First-principles data

formula  system  method  remark  min. Rh-Rh bond distance [Å]  Rh-Rh bond length (max) [Å]  d(Rh–C_ads) [Å]
bare Rh(111)  surface Rh atom (bonded to 9 Rh, and to C of the adsorbate; 0.1 Å above the adsorbate-free surface's top heavy atom) beside reacted GaEt3 (split into C2H5Ga (on Rh) and 2 × C2H5 (on Rh)), coverage 1.01 per nm²  r²SCAN+rVV10  other products may be lower  2.63  2.78  2.10